Simulation summary

Compound & Space group & System & Functional & Remark & Result \\
\hline
SrUN$_2$ & #166 & - & DFT-r2SCAN & the magnetic order is undecided & largest local moment 1.41 μ_B; saturation magnetic polarisation J$_s$ 0.00 T; modulus of the electron spin polarization P(E$_F$) 0.0 % \\
arsenic in the (001) face of silicon at +1.5 percent strain with the antimony chemical potential set to Δμ = −0.3 eV & - & - & our DFT code (r2SCAN) & - & surface energy σ 0.593 J/m^2; potential at the clearing threshold -1.11 eV; mean value of the surface stress -0.0619 N/m; distance to the nearest phase boundary 0.80 eV; segregation energy (E$_{segr}$) -0.888 eV \\
KPbBiF$_6$ & #44 & - & DFT-r2SCAN & - & net magnetization 0.00 Bohr magnetons per atom \\
full-Heusler Ni$_2$ZrGa & - & - & DFT-PBE & - & net magnetization 0.00 Bohr magnetons per atom \\
Mg3NF3 & Pm-3m & - & DFT-r2SCAN & - & net magnetization 0.00 Bohr magnetons per atom \\
CoSi2 on Si, type B, doped to 3 × 10²⁰ cm⁻³ & - & - & our DFT code (PBE) & - & n-type Schottky barrier height 0.385 eV; work of separation (WoS) 2.79 J/m^2; depth of the Fermi level in the slab's own bands 0.00 eV; log₁₀ ρ$_c$,p -8.98 Ω cm² \\
Li$_3$Mg$_2$SbTe$_2$ & #186 & - & DFT-r2SCAN & - & density ρ 3.49 g/cc; ΔE vs. competing phases 9 meV/atom; E$_{coh}$ per atom 2.87 eV/atom \\
Pb$_2$Cd$_3$Cl$_2$F$_8$ & #139 & - & r2SCAN+rVV10 & - & density ρ 6.88 g/cc; ΔE vs. competing phases 13 meV/atom; E$_{coh}$ per atom 3.67 eV/atom \\
potassium hexaiodoplatinate(IV) (K$_2$PtI$_6$) & #14 & - & r2SCAN+rVV10 & - & net magnetization 0.00 Bohr magnetons per atom \\
Ca26CrS27 & I4/mmm & - & DFT-r2SCAN & - & volume 22.9 Å³/atom \\
BaInSnH & P3m1 & (01-11) surface & r2SCAN+rVV10 & may be polar & specific surface energy 0.81 J/m^2 \\
Al-doped 4H-SiC (10^20.2 cm⁻³) grown at 1800 °C with an anion share of 0.8 & - & - & VASP (PBEsol) & in holes, at the solubility limit & log10 of the doping limit in cm⁻³ 20.12 \\